First-principles data

We ran HSE on Y2SnTe4 in Cm (under an applied pressure of 2 GPa) and found that its longest Y bond length in the first coordination shell is 3.127 Å and its change in cell volume is -5.504 %. When Sr4As2ClBr in P1 is calculated with MACE-MPA-0 (machine-learned potential), the arithmetic mean of the Voigt and Reuss shear moduli is 15.98 GPa, the Hill-averaged Young's modulus is 40.37 GPa, the Γ-point frequency of the computational cell's topmost phonon branch is 181.2 1/cm, the relative energy E_rel (reference: P2/m ordering) is -0.175 meV per atom, the Poisson's ratio (Voigt–Reuss–Hill average) is 0.263 and the vL (polycrystal) is 3.586 km s⁻¹. We ran vdW-DF-cx on inverse Heusler Mn2CoGe in F-43m and found that its density of states within about 0.2 eV of the Fermi energy is 0.833 states/eV per atom, its average band velocity magnitude at EF is 1.251 10⁵ m/s, its electron spin polarization in an energy window around EF is 96.09 % and its maximum site-projected spin moment is 2.666 μ_B. When MgGa2SnN4 in Pmm2 is calculated with LDA (remark: doubtful: it includes the strain energy of another functional's geometry), the formation energy from the elements is -0.59 eV/atom. When BiGaO2S in P4mm is calculated with HSE, the atomic volume is 16.1 Å^3/atom. When Ga3AlBP5 in R3m is calculated with r²SCAN, the transverse elastic wave velocity in the polycrystal is 4.111 km s⁻¹ and the ΘD (elastic) is 511.8 K. We ran MACE-MPA-0 (machine-learned potential) on Ta8NbV5 in Pm (-1% uniaxial deformation along [100]) and found that its strain energy per atom is 0.540 meV per atom and its uniaxial stress (+ tensile, − compressive) is -1.045 GPa. We ran GGA-PBEsol on Zr2NiAu3 in P4mm and found that its atomic volume is 17.2 Å^3/atom. When Au2CO3 in P21/m is calculated with rev-vdW-DF2, the atomic volume is 13.5 Å^3/atom. When YScSb in I4/mmm is calculated with PET-OMat-S (machine-learned potential), the bulk modulus B0 is 68 GPa. We ran HSE on Sn3GeTe4 in P2/c and found that its theoretical band gap is 0.21 eV. We ran optPBE-vdW on Sr2V2O5 in Pmmm and found that its density of states within about 0.2 eV of the Fermi energy is 0.462 states/eV per atom, its electron spin polarization in an energy window around EF is 9.14 % and its maximum site-projected spin moment is 1.028 μ_B. We ran r²SCAN on Mn4Pd8MgGaBi2 in C2/m (remark: without LO-TO splitting) and found that its highest optical phonon frequency at Γ is 283 1/cm. We ran HSE on PtZr3S6Se2 in R-3m (+0.8% uniaxial deformation along [0001]) and found that its atomic volume is 23.4 Å^3/atom. When Pb2CdSn2S5 in R-3m is calculated with PET-OMat-S (machine-learned potential), the bulk modulus B0 is 55 GPa. When Au3Ga in Immm is calculated with GGA-PBEsol (remark: doubtful), the cell length b is 4.205 Å.